Calculated properties

CHOH adsorbed on Hf/N-terminated HfN(100) was studied in optB88-vdW//rev-vdW-DF2 (remark: the same calculation in rev-vdW-DF2 missed its lab check), where its ΔE_form with CH4, H2O and H2 gases as the energy reference equals 1.70 eV. hydrogen interstitial (H_i) in a-In-Al-Zn-O with In:Al:Zn = 3:1:2 (site-averaged, Fermi level at the conduction band minimum (n-type limit), ½H2 reference) was studied in r²SCAN (remark: a learned potential made the glass; not checked against measurements; some of its traps are shallow in r2SCAN, and may ionise in a larger cell), where its defect formation energy, q = -1 equals 0.70 eV. Si on C's site near the interface of nitrided SiO2 on the polar faces of 4H-SiC (0.4 Å into the 4H-SiC from interface 2, the C face, (000-1), of 4H-SiC against nitrided SiO2, at a site bonded to 1 O + 3 Si, Fermi level at the VBM of 4H-SiC, against Si and graphite) was studied in r²SCAN (remark: one site in one model; includes a wider rearrangement of the stack; not converged with the cell's size; not checked against measurements), where its formation energy (q = +2) equals 0.98 eV. Within HISS, vacant O site near the boundary between non-crystalline La2O3 and non-crystalline SiO2 (3.1 Å into the a-La2O3 layer from interface 1, bonded to 4 La, EF at EV(a-La2O3), reference: O2 molecules) (remark: one site in one model; a lower structure may be missing; not checked against measurements) is found to have a formation energy (q = +2) of -2.84 eV.